Calculated properties

| compound | space group | system | functional | remark | result |
|---|---|---|---|---|---|
| amorphous In-Ga-Zn-O (In:Ga:Zn = 1:1:2) | - | Ga atom (bonded to 4 O; 2.67 Å from the defect) at an O vacancy holding one H (charge +1; as H on metal; the missing O was bonded to 1 Ga and 3 Zn; nearest metals Zn at 1.8 Å, Zn at 1.8 Å, Zn at 2.2 Å, Ga at 2.7 Å and Zn at 3.3 Å) | r2SCAN meta-GGA | not checked against measurements; a learned potential made the glass; without the cell's charged background, about 0.2 eV higher per unit of positive charge; with the core hole its sign may differ | initial-state contribution to the Ga 1s binding energy shift from the average over Ga atoms in the defect-free film 0.39 eV; initial-state Ga 1s core-level shift (CLS) from the same atom's binding energy in the pristine structure 0.55 eV |
| rutile-type TiO2 with 1 Sc and 1 P substituted on the Ti sublattice per 16-formula-unit cell | - | lowest-energy configuration found, zero stress, Fmm2, ideal rutile axes a ≤ b | PBEsol on r2SCAN+rVV10 geometries | this method missed its lab check | optical dielectric constant ε_opt (E ∥ a) 6.93; ε_∞ along b 6.93; high-frequency dielectric constant along c 8.28 |
| gas-phase dissociative ionization e⁻ + Y(NH2)(OEt)2 → Y(NH2)(OEt) + OEt⁺ (rearranged) + 2 e⁻ | - | - | B2GP-PLYP-D3(BJ)//ωB97X-D3(BJ) | not checked against measurements | thermochemical threshold at 0 K 11.11 eV |
| a-In-W-O (In:W = 14:1) containing an H_i defect | - | 156-atom cell, configuration 4, Fermi energy at the conduction band edge, ½H2 reference | HSE06 hybrid DFT | a learned potential made the glass; the activation energy is too high, to judge by measurements on In-Ga-Zn oxides | E_f + E_m (lowest formation energy, long-range migration barrier), q = +1 -0.33 eV |
| a-GaZnO (Ga:Zn = 2:1) | - | O atom (of those within 4 Å) whose 1s level changes most at an O vacancy (charge 0) | HSE06 ΔSCF on r2SCAN geometries | not checked against measurements; a learned potential made the glass; some sites include a lasting rearrangement of the glass | O 1s XPS binding-energy shift from the element's mean in the defect-free film (32-site average) -0.16 eV; ΔBE(O 1s) relative to the O mean in the defect-free film (min of 32 sites) -1.42 eV; O 1s chemical shift with respect to the average O 1s binding energy in the defect-free film, highest of 32 sites 0.90 eV; dispersion (1 s.d.) of oxygen 1s core-level shifts among 32 sites 0.55 eV; mean O 1s binding-energy shift of the 11 sites coordinated by 2 Ga and 1 Zn, referenced to the mean for O in the defect-free film -0.30 eV; O 1s BE shift vs. the defect-free film's O mean (average of the 13 sites with 3 Ga as bonded neighbors) 0.05 eV |
| a-InZnO (In:Zn = 1:2) | - | In atom (bonded to 5 O; to 6 O without the defect; 2.42 Å from the defect) at an O vacancy with one H 2.4 Å away (charge -1; as H on metal; the missing O was bonded to 2 In and 2 Zn; the metals nearest to the vacant site are In at 1.8 Å, Zn at 2.2 Å, In at 2.4 Å, Zn at 2.4 Å and Zn at 3.5 Å) | HSE06 on r2SCAN geometries | such values missed their lab check, which had only other elements; a learned potential made the glass; it may ionize in a larger cell; metals trap two of the electrons, and in HSE06 such forms are almost never as stable as charge +1 | quadrupole coupling constant C_Q of ¹¹⁵In 235 MHz |
| bare AlN(10-10) | - | F atom (bonded to C; one of 4 alike) of intact adsorbed hexafluoroacetylacetone (enol), coverage 1.08 per nm² | r2SCAN ΔSCF on r2SCAN+rVV10 geometries | its lab check passed, but had no case like this; at best metastable, as a reacted form is lower | F 1s core ionization energy (relative to the vacuum level of the surface with no adsorbate, calibrated using one experimental peak) 694.05 eV |
| unmodified ZrO2(001) in the monoclinic phase | - | ordered monolayer of the sulfonic acid C10H5F17O3S (R-SO3H → RSO3* + H*, R = 1H,1H,2H,2H-perfluorodecyl, H* on a surface anion), coverage 2.48 molecules nm⁻², 2 per surface cell | rev-vdW-DF2 | not checked against measurements; the surface may rebuild to a lower form; includes a rearrangement of the surface | per-molecule reaction energy ΔE_r (from the uncoated surface and gaseous reactant, ΔE_r < 0 favorable) -3.45 eV; ΔE_rxn per unit area (vs uncoated surface + gas, negative if exothermic) -8.6 eV/nm² |
| ordered Hf0.5Zr0.5O2 | Pc | complex of a carbon-for-oxygen substitution and a scandium-for-hafnium substitution (C_{O}–Sc_{Hf}), polar orthorhombic phase, Hf and Zr in alternate (001) planes, charge -1, on the O site with 2 Hf at 2.04 to 2.13 Å and 1 Zr at 2.17 Å, atom: C with 1 O at 1.53 Å, 2 Zr at 2.17 to 2.55 Å, 1 Hf at 2.19 Å and 1 Sc at 2.20 Å, part of the defect | r2SCAN ΔSCF | such values missed their lab check | C 1s core-level binding energy shift relative to substitutional C on the O site in charge state -2 2.45 eV; initial-state term of ΔE_B(C 1s) (reference: C on the O site, defect charge -2) 2.30 eV; final-state relaxation contribution to the C 1s BE shift (reference: C on the O sublattice at charge -2) 0.15 eV |
| cubic ScAl | Pm-3m | free-standing 0.51 nm thick (100) film, 3 atomic layers thick, Al-terminated top and bottom, current in the [010] direction at 300 K | RPBE on rescaled r2SCAN geometries | not checked against measurements | ballistic conductance normalised to width 4.55 G₀/nm; specific ballistic conductance G_b/A 0.688 ×10¹⁵ S/m²; ballistic conductance per area normalized to the bulk value 1.81; (σ/τ)/(σ/τ)_bulk at equal constant τ 2.37 |
| thermal ALD of CuAl on Al/Cu-terminated η2-CuAl(001) (axes b < c < a) from Cu(hfac)(cod), then Al(N(CH3)2)3, then H2 | - | doses: 10 Pa for 2 s then 100 Pa for 10 s then 100 Pa for 10 s, with 5 s purges, cod: 1,5-cyclooctadiene, hfac: hexafluoroacetylacetonate | a mean-field microkinetic model on r2SCAN+rVV10//rev-vdW-DF2 (worse than guessing on published processes) | this model missed its lab check; the precursor already loosens a ligand as it lands; the model has no sink for the precursor's carbon, so any that stays limits growth; saturation is unsure, as dense layers rebuild the surface; no growth of CuAl, with solid Al2O3 favoured; that may be false, as this functional puts deposition too far uphill | net Al growth per cycle at 100 °C 0.00 atoms/nm²; net Cu growth per cycle at 100 °C 0.00 atoms/nm² |
| amorphous In-Ga-Zn-O (In:Ga:Zn = 2:1:3) | - | O atom (bonded to 2 In, 1 Ga and 1 Zn; to 2 In, 1 Ga and 2 Zn without the defect; 3.42 Å from the defect) at interstitial H (charge -1; as H on metal; nearest metals Zn at 1.6 Å, In at 1.9 Å, Zn at 2.4 Å, Zn at 2.5 Å and Ga at 2.9 Å) | r2SCAN meta-GGA | not checked against measurements; a learned potential made the glass; usually not the lowest form at this charge; without the cell's charged background, about 0.2 eV higher per unit of positive charge; with the core hole its sign may differ | initial-state contribution to the O 1s binding energy shift from the average over O atoms in the defect-free film -0.15 eV; initial-state O 1s core-level shift (CLS) from the same atom's binding energy in the pristine structure -0.36 eV |
| the reaction SiI3CH3* → CH3* + SiI3* on Sc/Si-terminated ScSi(010) (axes c < a < b) | - | - | harmonic transition-state theory on rev-vdW-DF2 | this method missed its lab check on barriers; it probably has a faster way to split; only an estimate, as no saddle converged; a reactant or product has no intact minimum | log10 of the reverse rate coefficient in s⁻¹ per surface site at 300 °C, for unit coverages of the reacting species -5.4 |
| HI_ads → H_ads + I_ads on CoSi2(110), Co/Si-terminated | - | - | harmonic transition-state theory on optB88-vdW//rev-vdW-DF2 | the same calculation in rev-vdW-DF2 missed its lab check on barriers | lg(k_fwd/s⁻¹) at 200 °C 11.7; lg(k_fwd/s⁻¹) at 300 °C 11.9; lg(k_fwd/s⁻¹) at 400 °C 12.0; log10 of the reverse rate coefficient in s⁻¹ per surface site at 300 °C, for unit coverages of the reacting species 2.6; log10 of the reaction probability per incident gas molecule at 300 °C 0.0 |
| amorphous In-Zn oxide (In:Zn = 2:1) | - | In atom (neighbours O at 2.09, 2.12, 2.15, 2.21 and 2.28 Å; nearest metal Zn at 3.25 Å; 2.61 Å from the defect) at interstitial H (charge +1; as a hydroxyl; nearest metals In at 2.6 Å, In at 2.6 Å, In at 2.6 Å, In at 2.7 Å and Zn at 2.8 Å) | LAK ΔSCF on r2SCAN geometries | not checked against measurements; a learned potential made the glass; includes a lasting rearrangement of the glass; without the cell's charged background, about 0.2 eV higher per unit of positive charge | E_B(In 3d) − ⟨E_B(In 3d, defect-free film)⟩ 0.64 eV |
| beta-Ga2O3 | - | complex of a sulfur-for-oxygen substitution and an oxygen vacancy (S_{O}–V_{O}), O sites: CN = 3 to Ga, d_avg = 1.91 Å, and CN = 4 to Ga, d_avg = 2.01 Å, M = 1 μB (q = +3), 0 μB (q = +2) | HISS | one charge is never the lowest (negative U); the same atoms are lower as another defect; the pair isn't bound at some charges; such values missed their lab check | emission FWHM at 0 K for electron capture in charge state +3 0.62 eV |
| oxygen-vacancy–fluorine complex near the interface of a-Al2O3-capped β-Ga2O3(-201) | - | 5.0 Å deep in a-Al2O3, measured from interface 1 | HSE06 hybrid DFT | one site in one model; shallow levels aren't counted | stable charge across the gap of β-Ga2O3 1 e |
| amorphous In-Ga-Zn-O (In:Ga:Zn = 1:4:1) | - | In atom (bonded to 5 O and 1 H; to 5 O without the defect; 1.82 Å from the defect) at interstitial H (charge -1; as H on metal; nearest metals Zn at 1.7 Å, In at 1.8 Å, Ga at 2.8 Å, Ga at 2.9 Å and Ga at 3.4 Å) | HSE06 on r2SCAN geometries | such values missed their lab check, which had only other elements; a learned potential made the glass; usually not the lowest form at this charge | quadrupole coupling constant C_Q of ¹¹⁵In -154 MHz |
| Al2O3/Al0.25Ga0.75N(0001) | - | Al atom (bonded to 5 O at 1.77 to 2.25 Å; 3.3 Å from the defect's centre; 1.9 Å into the amorphous Al2O3 from the interface at the Ga face (0001) of Al0.25Ga0.75N) at interstitial H (charge +1; 0.7 Å into the amorphous Al2O3 from the interface at the Ga face (0001) of Al0.25Ga0.75N) in a stack | HSE06 hybrid DFT | one small model of the interface; the glass has partly ordered; a bond of the stack has broken | net charge on Al from ground-state IAO population analysis 1.33 e |
| Ru(0001) with one hcp-bound O atom per four top-layer Ru atoms (2×2 periodicity) | - | W atom (bonded to O and 4 Cl, and to O of the surface) of intact adsorbed WOCl4, adsorbed at a surface density of 0.99 × 10¹⁴ per cm² | r2SCAN on r2SCAN+rVV10 geometries | at best metastable, as a reacted form is lower | ground-state q_Bader(W) 2.33 e; q_Bader(W) with the core hole (hole charge included) 1.94 e; change in adsorbate Bader electron population from the ground state to the core-hole state (overestimates electron transfer) 1.08 |
| the product complex of the gas-phase abstraction Ir(Me-amd)(CO)2 + NH2 → Ir(CH3NC(CH3)NCH2)(CO)2 + NH3 | - | doublet; Me-amd: N,N'-dimethylacetamidinate | PW6B95-D3(BJ)//ωB97X-D3(BJ) | not checked against measurements | ΔH_298 with respect to the isolated reactants -102.5 kJ/mol |
| unsupported 6-cation-layer Hf0.5Zr0.5O2 (101) slab cleaved from the tetragonal P42/nmc phase | - | indexed on a 3.6 × 3.6 × 5.2 Å cell, Hf and Zr in alternate planes, bare, 1 Ca for Hf and 1 O vacancy per 45 Å² cell, dopants in the outermost cation layer | r2SCAN+rVV10 | not checked against measurements; the doped film is only metastable | average bond-vector distortion on doping, cation layer 1 counted from the dopant side 0.48 Å; average bond-vector distortion on doping, cation layer 2 counted from the dopant side 0.26 Å; average bond-vector distortion on doping, cation layer 3 counted from the dopant side 0.08 Å; average bond-vector distortion on doping, cation layer 4 counted from the dopant side 0.02 Å; average bond-vector distortion on doping, cation layer 5 counted from the dopant side 0.01 Å; average bond-vector distortion on doping, cation layer 6 counted from the dopant side 0.01 Å |
| hexagonal Ti2AlN | P63/mmc | germanium-for-aluminum substitution (Ge_{Al}) | optB86b-vdW on r2SCAN geometries | not checked against measurements | heat of solution of germanium (references: bulk Ge and bulk Al) -0.28 eV |
| clean (111) surface of Cu | - | reaction W(CO)5* → W(CO)4* + CO* (further dissociation; following W(CO)6 → W(CO)5* + CO*; the grafted W is bonded to four Cu of the surface), A = 0.88 nm² per surface cell | r2SCAN+rVV10 | - | TS bond length of the W–C bond that is cleaved 3.19 Å; lower bound on ν‡ (imaginary mode, absolute value) 34 1/cm |